Calculations on the complex formed by scandium on the aluminum site and beryllium on the aluminum site in wurtzite aluminum nitride (P6$_3$mc, no. 186) (charge 0, spin 1/2, about C1 symmetry, nucleus: Sc with 4 N at 2.04 to 2.08 Å, part of the defect, 3.78 Å from the atom with the most spin) with r²SCAN on HSE06 geometries (remark: transition-metal guests' couplings missed their lab check) yield a ⁴⁵Sc isotropic hfc constant of -0.11 MHz and a (A$_∥$ − a$_{iso}$)/2 for the ⁴⁵Sc nucleus of 0.52 MHz.